Computed values

With HSE06@PBE, we obtain for a two-dimensional (2D) nanosheet of S<sub>4</sub>Se<sub>2</sub>Sn<sub>3</sub> (biaxially strained in plane by +1.5%) an electron affinity of 5.05 eV.
Calculations on a two-dimensional (2D) nanosheet of ordered GaTe<sub>0.25</sub>Se<sub>0.25</sub>S<sub>0.5</sub> (+1.5% uniaxial strain along the shortest lattice vector) with DFT (LDA) (remark: doubtful) yield an electron affinity of 4.34 eV.
Calculations on a two-dimensional (2D) nanosheet of B<sub>2</sub>NP (fixed B<sub>2</sub>NAs cell) with DFT-HSE06 yield an electron affinity of 3.42 eV.
Calculations on a sheet of Sn4Se3Te with HSE12s yield an electron affinity of 3.24 eV.
With DFT-r2SCAN, we obtain for a two-dimensional (2D) nanosheet of ordered ZrSe<sub>0.75</sub>Te<sub>1.25</sub> an electron affinity of 4.92 eV.
With LDA+U+SOC, we obtain for a two-dimensional (2D) nanosheet of americium(III) oxybromide (biaxially strained in plane by +1.5%) an electron affinity of 4.40 eV.
With DFT-r2SCAN, we obtain for a sheet of Sn2SeTe an electron affinity of 3.28 eV.
Calculations on a two-dimensional (2D) nanosheet of chromium(III) oxide chloride (uniaxially strained in-plane by -1%, normal to a shortest lattice vector) with PBEsol+U yield an electron affinity of 5.06 eV.